Compound	Space group	Case	Method	Remark	Result
gupeiite (triiron silicide)	-	ε_[001] = -2.4%, uniaxial	PET-OMat-S (machine-learned potential)	-	strain energy 3.353 meV per atom; axial stress under uniaxial loading (tensile positive) -4.122 GPa
Pd<sub>5</sub>Ag	C2/m	(001) in-plane biaxial strain of -2%	r2SCAN meta-GGA	doubtful	strain energy 11.17 meV per atom
ordered Ga<sub>0.75</sub>Al<sub>0.25</sub>As<sub>0.75</sub>Sb<sub>0.25</sub>	R3m	(0001) in-plane biaxial strain of +1.2%	GFN1-xTB (tight binding)	-	strain energy 2.458 meV per atom; average in-plane stress (tensile positive) 1.309 GPa
Ag<sub>3</sub>AlGa<sub>2</sub>S<sub>6</sub>	P31c	ε_[11-20] = +2.4%, uniaxial	DFT (PBEsol)	-	strain energy 2.253 meV per atom; axial stress under uniaxial loading (tensile positive) 1.519 GPa
cubic barium titanate	-	-2.4% biaxial strain in (001), no Poisson relaxation	DFT (PBEsol)	-	strain energy 21.53 meV per atom; average in-plane stress (tensile positive) -11.96 GPa
BaMnOsO<sub>6</sub>	P312	(0001) in-plane biaxial strain of -4.5%	SevenNet-0 (machine-learned potential)	-	strain energy 29.64 meV per atom; average in-plane stress (tensile positive) -6.675 GPa
Au<sub>2</sub>AgIn<sub>2</sub>Sn	R3m	(0001) in-plane biaxial strain of -3.6%	r2SCAN meta-GGA	doubtful	strain energy 15.23 meV per atom
HfMnC	P-62m	-0.8% biaxial strain in the (0001) plane	PET-OMat-S (machine-learned potential)	-	strain energy 2.304 meV per atom; average in-plane stress (tensile positive) -4.141 GPa
K<sub>4</sub>Ag<sub>3</sub>AuZr<sub>2</sub>S<sub>8</sub>	C2	ε_[001] = +1.6%, uniaxial	DFT (PBEsol)	-	strain energy 0.369 meV per atom; axial stress under uniaxial loading (tensile positive) 0.312 GPa
L12 PdCu<sub>3</sub>	-	ε_[001] = +1%, uniaxial	EAM (force field)	-	strain energy 0.143 meV per atom; axial stress under uniaxial loading (tensile positive) 0.373 GPa
Pu2C3-type yttrium sesquicarbide	-	ε_[110] = -1%, uniaxial	PET-OMat-S (machine-learned potential)	-	strain energy -0.975 meV per atom; axial stress under uniaxial loading (tensile positive) -1.274 GPa
Cs<sub>2</sub>Rb<sub>2</sub>AgAuP<sub>2</sub>	C2	[010], [100] shear strain component = +3.6%	PET-OMat-S+D3(BJ) (machine-learned potential)	-	strain energy 0.559 meV per atom; tangential stress 0.184 GPa
ordered GaTe<sub>0.5</sub>Se<sub>0.5</sub>	Ima2	(001) in-plane biaxial strain of +1.5%	MACE-MPA-0 (machine-learned potential)	-	strain energy 2.188 meV per atom; average in-plane stress (tensile positive) 0.837 GPa
Ni<sub>4</sub>AgPdSn<sub>8</sub>	C2/m	(001) in-plane biaxial strain of -2%	MACE-MPA-0 (machine-learned potential)	-	strain energy 6.032 meV per atom; average in-plane stress (tensile positive) -2.386 GPa
4H-silver	P6<sub>3</sub>/mmc	ε_[0001] = -2%, uniaxial	SCC-DFTB (tight binding)	doubtful: the k-mesh, or the interpolation on it, may be too coarse	strain energy 2.067 meV per atom; axial stress under uniaxial loading (tensile positive) -1.428 GPa
A15 V<sub>3</sub>Ir	Pm-3n	[110], [001] shear strain component = +3%	DFT-LDA	-	strain energy 3.960 meV per atom; tangential stress 3.273 GPa
Zr<sub>3</sub>Ga<sub>4</sub>	Immm	+1% biaxial strain in (001), no Poisson relaxation	MACE-MPA-0 (machine-learned potential)	-	strain energy 2.914 meV per atom; average in-plane stress (tensile positive) 2.410 GPa
wurtzite-derived beryllium silicon nitride	-	(001) in-plane biaxial strain of -1.5%	PET-OMAD-S (machine-learned potential)	-	strain energy 7.153 meV per atom; average in-plane stress (tensile positive) -9.330 GPa
Y<sub>3</sub>InS<sub>6</sub>	Cmc2<sub>1</sub>	ε_[100] = -0.75%, uniaxial	r2SCAN meta-GGA	-	strain energy 0.535 meV per atom; axial stress under uniaxial loading (tensile positive) -0.906 GPa
Sc4C3	I-43d	-1.6% biaxial strain in the (110) plane	r2SCAN meta-GGA	-	strain energy 5.389 meV per atom; average in-plane stress (tensile positive) -3.999 GPa
21H-silicon carbide	P3m1	(0001) in-plane biaxial strain of -3%	r2SCAN+D3(BJ)	-	strain energy 39.00 meV per atom; average in-plane stress (tensile positive) -21.56 GPa
ordered In<sub>0.2</sub>Ga<sub>0.8</sub>P<sub>0.6</sub>Sb<sub>0.4</sub>	Imm2	ε_[001] = -0.8%, uniaxial	SevenNet-0 (machine-learned potential)	-	strain energy 0.240 meV per atom; axial stress under uniaxial loading (tensile positive) -0.385 GPa
BaAuP	P-6m2	+1.5% uniaxial strain along [0001]	SevenNet-0 (machine-learned potential)	-	strain energy 0.970 meV per atom; axial stress under uniaxial loading (tensile positive) 0.767 GPa
Bi<sub>8</sub>Te<sub>3</sub>	R-3m	-1.5% biaxial strain in (0001), no Poisson relaxation	MACE-MPA-0 (machine-learned potential)	-	strain energy 4.154 meV per atom; average in-plane stress (tensile positive) -1.251 GPa
CuInSnTeSe<sub>3</sub>	P1	ε_[010] = -1.2%, uniaxial	r2SCAN meta-GGA	-	strain energy 0.378 meV per atom; axial stress under uniaxial loading (tensile positive) -0.326 GPa
ordered Ge<sub>1.5</sub>Si<sub>1.5</sub>N<sub>4</sub>	R3	ε_[0001] = -3%, uniaxial	PET-MAD-S 1.6 (machine-learned potential)	-	strain energy 14.27 meV per atom; axial stress under uniaxial loading (tensile positive) -14.66 GPa
Zr<sub>5</sub>TaSi<sub>4</sub>	P4/m	+2.4% biaxial strain in (001), no Poisson relaxation	PET-OMAD-S (machine-learned potential)	-	strain energy 19.68 meV per atom; average in-plane stress (tensile positive) 7.046 GPa
strontium orthovanadate	R-3m	+3% biaxial strain in (0001), no Poisson relaxation	CHGNet 0.3.0 (machine-learned potential)	-	strain energy 9.249 meV per atom; average in-plane stress (tensile positive) 3.031 GPa
ordered Ga<sub>0.375</sub>Al<sub>0.625</sub>P<sub>0.125</sub>As<sub>0.875</sub>	Pm	ε_[001] = -1.6%, uniaxial	GFN1-xTB (tight binding)	-	strain energy 1.711 meV per atom; axial stress under uniaxial loading (tensile positive) -1.534 GPa
RhGa	P2<sub>1</sub>3	(001) in-plane biaxial strain of -2%	PET-MAD-S 1.6 (machine-learned potential)	-	strain energy 8.625 meV per atom; average in-plane stress (tensile positive) -5.061 GPa
CaB<sub>2</sub>F<sub>8</sub>	P-3m1	(0001) in-plane biaxial strain of -0.8%	rev-vdW-DF2	-	strain energy 0.297 meV per atom; average in-plane stress (tensile positive) -0.590 GPa
In<sub>3</sub>Al<sub>2</sub>N<sub>2</sub>P<sub>3</sub>	R3m	(0001) in-plane biaxial strain of -1%	GAM	-	strain energy 2.356 meV per atom; average in-plane stress (tensile positive) -1.831 GPa